## SrAs2O6 (space group P-31m)
GGA-PBE results
net magnetization: 0.00 μ_B/atom

## Na2BaMnO4F (space group I4/mcm)
r²SCAN results
highest magnetic moment on any atom: 1.42 μ_B
μ_0M: 0.00 T
energy of the lowest non-ferromagnetic order relative to the ferromagnetic state: -2 meV per magnetic atom

## Ta3SBr7 (space group Cm)
HSE results
computed min. direct gap: 1.59 eV

## antiperovskite tetracobalt nitride
r²SCAN results
ΔE_f: 0.09 eV per atom

## CoAlF6 (space group Cmm2)
r2SCAN+U results
computed E_g: 2.33 eV

## Cs3PbO3I (space group P63/m)
r²SCAN results
ΔE_f: -1.42 eV per atom

## YOsC (space group P42/mmc)
GGA-PBE results
net magnetization: 0.00 μ_B/atom

## Cs4PbO4 (space group Cmcm)
r²SCAN results
remark: the crystal is unstable
decomposition energy per O2 released: 1.70 eV per molecule

## ordered NaCuSe0.75S0.25 (space group P63/mmc)
DD-r2SCANH with spin-orbit coupling results
computed E_g: 1.44 eV

## RbSn2Cl5 (space group I4/mcm)
r2SCAN+rVV10 results
lightest principal electron mass: 0.38 m0
electron DOS mass: 1.36 m0
energy separation to the next conduction band at the CBM: 0.30 eV
smallest splitting between the lowest and next conduction bands near the conduction band minimum: 0.28 eV
smallest principal effective mass of holes: 1.71 m0
maximum eigenvalue of the hole effective-mass tensor: 2.22 m0

## TaBeB (space group Pnma)
GGA-PBE results
density: 10.88 g/cc
energy relative to competing phases: 173 meV atom⁻¹
cohesive energy: 6.55 eV per atom
N(E_F): 0.11 per eV per atom

## K2PtTe2 (space group Immm)
HSE results
ΔE_f: -0.96 eV per atom

## NiFeOF3 (space group C2/m)
r2SCAN+rVV10 results
density: 4.76 g/cc
cohesive energy: 4.73 eV per atom

## RbBiP2O7 (space group P1)
r²SCAN results
ΔE_f: -2.21 eV per atom

## KBaLaTiO5 (space group P4/n)
r²SCAN results
computed min. direct gap: 4.27 eV

## AgGaAl2O5 (space group P3m1)
HSE results
net magnetization: 0.00 μ_B/atom

## Ba4TiP4 (space group P-43n)
r²SCAN results
net magnetization: 0.00 μ_B/atom

## KFeO(SeO3) (space group P1)
GGA-PBE results
volume: 16.0 Å3/atom

## Tl2MgPdF6 (space group I4/m)
r2SCAN+rVV10 results
ΔE_f: -2.35 eV per atom

## CeMgF6 (space group P42/m)
r2SCAN+U results
bulk modulus K: 68 GPa

## RbAuTe (space group P63/mmc)
r²SCAN results
rigidity modulus: 16 GPa
Young modulus: 40 GPa

## Al3RhO6 (space group R-3)
r2SCAN+rVV10 results
density: 5.17 g/cc
cohesive energy: 6.13 eV per atom

## verbeekite (palladium diselenide)
r2SCAN+rVV10 results
density: 7.17 g/cc
energy relative to competing phases: -47 meV atom⁻¹
cohesive energy: 3.61 eV per atom
N(E_F): 0.04 per eV per atom
experiment: PdSe2 (distorted pyrite-type orthorhombic, Pbca): density = 6.77 g/cm³

## CaBi2S4 (space group R-3m)
r²SCAN results
density: 5.32 g/cc
energy relative to competing phases: 25 meV atom⁻¹
cohesive energy: 3.62 eV per atom

## NiMnO2(OH)2 (space group P21/c)
r2SCAN+rVV10 results
highest magnetic moment on any atom: 2.48 μ_B
μ_0M: 0.20 T
energy of the lowest non-ferromagnetic order relative to the ferromagnetic state: -31 meV per magnetic atom

## VCoSi (space group Pnma)
GGA-PBE results
net magnetization: 0.00 μ_B/atom

## Ba2PdTe2 (space group Ibam)
GGA-PBE results
net magnetization: 0.00 μ_B/atom

## Cs2CuSbSe4 (space group Fddd)
HSE results
computed min. direct gap: 1.47 eV

## antiperovskite Mn4N (space group Pm-3m)
r²SCAN results
ΔE_f: -0.31 eV per atom
experiment: formation enthalpy = -30.3 kcal/mol (ε, 298.15 K, combustion calorimetry)

## MnNi6Al (space group P4/mmm)
GGA-PBEsol results
volume: 10.8 Å3/atom

## SeOBr2 (selenium oxybromide) (space group P-1)
HSE06+D3 results
ΔE_f: -0.28 eV per atom
experiment: SeOBr2 (phase not stated): formation enthalpy = -140 kJ/mol (298.15 K)

## Ba2IrH5 (space group I4mm)
GGA-PBE results
density: 5.92 g/cc
energy relative to competing phases: -44 meV atom⁻¹
cohesive energy: 3.36 eV per atom